Calculated properties

trigonal Ga<sub>3</sub>InN<sub>3</sub>As (P3m1, No. 156) was studied in GFN1-xTB (tight binding), where its G<sub>VRH</sub> equals 31.75 GPa, its polycrystalline Young's modulus (Hill) equals 83.91 GPa, its elastic stiffness coefficient c<sub>11</sub> equals 121.2 GPa, its elastic stiffness coefficient c<sub>12</sub> equals 52.50 GPa, its elastic stiffness coefficient c<sub>13</sub> equals 52.83 GPa and its elastic stiffness coefficient c<sub>33</sub> equals 149.6 GPa. cubic Al<sub>2</sub>CoTi (Fm-3m, No. 225) was studied in DFT (PBE), where its magnetic moment equals 0.4 μ_B/atom. cubic PbCsI<sub>3</sub> (Pm-3m, No. 221) (keeping the CsPbBr<sub>3</sub> lattice) was studied in DFT (PBE), where its harmonic mean of the directional hole effective masses equals 0.062 m_0. Within DFT-LDA, SnZnO2 (P4mm) (remark: doubtful: the cell is unstable against strain in DFT) is found to have an elastic stiffness coefficient c<sub>11</sub> of 104.6 GPa, an elastic stiffness coefficient c<sub>12</sub> of 94.13 GPa, an elastic stiffness coefficient c<sub>13</sub> of 7.73 GPa, an elastic stiffness coefficient c<sub>33</sub> of 19.49 GPa and an elastic stiffness coefficient c<sub>44</sub> of -8.30 GPa.